HfGeO4 [I41/a], (001) surface by r2SCAN+rVV10 => semilocal electron affinity 3.10 eV, semilocal ionisation energy 8.09 eV
RbTaI6 [R-3] by r2SCAN+rVV10 => volume 40.1 Å³/atom
Al1 Hf1 Mn8 Zr2 [P3m1, no. 156], (10-10) surface by DFT-r2SCAN => surface energy 1.76 J/m2
Ga3 Nb2 [Fdd2, no. 43] by DFT-r2SCAN => formation energy -0.35 eV/atom
rock-salt TiC [Fm-3m, no. 225], (100) surface by DFT-r2SCAN (remark: on (100), O next to Ti, H to C and Ti) => barrier to splitting adsorbed H2O in r2SCAN 0.54 eV, transition-state energy for splitting H2O in r2SCAN -0.031 eV
orthorhombic perovskite LaCrO3 by r2SCAN+U => largest atomic moment 2.37 μB, magnetisation 0.00 T, lead of parallel spins over the best other order -63 meV per magnetic atom; vs experiment: ordered moment = 2.8 μB (perovskite, for Cr)
Ce1 Ir1 Zn2 [Cmcm, no. 63], (170) surface by DFT-r2SCAN => surface energy 1.40 J/m2
Mo3 N2 [R-3m, no. 166], (10-11) surface by the study of adsorption in HSE06 (starting from r2SCAN's structures) => adsorption energy of H by HSE06 -1.212 eV
Ag1 Te2 [Pa-3, no. 205] by r2SCAN+rVV10 => bulk modulus 50 GPa
Cs7 Ge4 Hg4 Na1 Te16 [C2, no. 5] by HSEsol => calculated band gap 1.14 eV
B2 Pd5 [C2/c, no. 15], (201) surface by DFT-r2SCAN => surface energy 1.68 J/m2
Cu2 La1 Sb2 [P4/nmm, no. 129] by DFT-r2SCAN => shear modulus 26 GPa, Young's modulus 71 GPa
Br6 Cs2 Rb1 Y1 [Fm-3m, no. 225] by DFT-r2SCAN => formation energy -2.10 eV/atom
Ca1 P1 [P-62m, no. 189], (10-10) surface, against: water by r2SCAN+rVV10 => semilocal ionisation energy 3.26 eV, semilocal electron affinity 2.67 eV
O11 Sr1 V6 [Ama2, no. 40] by r2SCAN+U => calculated least direct gap 0.46 eV
ordered Zr0.75Ti0.25N [R-3m, no. 166] by DFT-r2SCAN => surface energy of the lowest termination of the easiest face at the N-rich limit 1.45 J/m²
Ca1 Ga3 La1 O1 S6 [Cmm2, no. 35], (201) surface by DFT-r2SCAN => surface energy 0.67 J/m2
ordered Sn0.75Ge0.25O2 [Immm, no. 71], silver interstitial defect by the study of a defect (r2SCAN, against HSE06's band edges) => defect's formation energy in mid-gap, under the growth that favours it 3.62 eV, interstitial's formation energy in mid-gap, from its element 3.62 eV
Co1 Fe1 Si1 V1 [F-43m, no. 216] by DFT-r2SCAN => shear modulus 113 GPa, Young's modulus 293 GPa
F40 In1 Mg8 Sb7 [P1, no. 1] by DFT-r2SCAN => density 4.21 g/cm³, energy above competing phases 46 meV/atom, cohesive energy 4.27 eV/atom
TlPb2Se3 [Immm] by r2SCAN+rVV10 => shear modulus 19 GPa, Young's modulus 50 GPa
Cs2 Hf1 O3 [Cmcm, no. 63], (110) surface by HSE06, as a correction to r2SCAN+rVV10 => ionisation energy by HSE06 4.11 eV, electron affinity by HSE06 at the most stable face -1.42 eV
Co5 Ga2 Mn1 [I4/mmm, no. 139], (100) surface by DFT-r2SCAN => work function 4.80 eV
CaFe2O4-type BaEr2O4 by DFT-HSE06 (remark: 4f levels left out) => calculated least direct gap 4.81 eV, calculated band gap with spin-orbit coupling 4.79 eV
Ga1 Sb3 Sn1 Zn1 [Imm2, no. 44], face: (0 1 0), rich: Sb by r2SCAN+rVV10 => surface energy of the lowest termination of (010) at the Sb-rich limit 0.57 J/m², work function of the lowest termination of (010) at the Sb-rich limit 4.88 eV
Ga1 In1 O4 Zn1 [P2_1/m, no. 11], (010) surface by HSE06, as a correction to r2SCAN+rVV10 => ionisation energy by HSE06 6.55 eV, electron affinity by HSE06 3.63 eV
SrInN [P4/nmm], neutral N vacancy, N-rich by DFT-r2SCAN => formation energy 0.44 eV
ZnBeSi2N4 [Pc] by DFT-r2SCAN => volume 9.3 Å³/atom
As4 S3 [R-3m, no. 166], (0001) surface by r2SCAN+D4 => surface energy 0.13 J/m2
B11 TiAu [P4/nmm], (112) surface by DFT-PBEsol => surface energy 2.06 J/m2
Rh3 Sn4 [Pnma, no. 62] by DFT-r2SCAN => bulk modulus 124 GPa
L10 CoPt [P4/mmm, no. 123], (101) surface by r2SCAN+rVV10 => work function 5.16 eV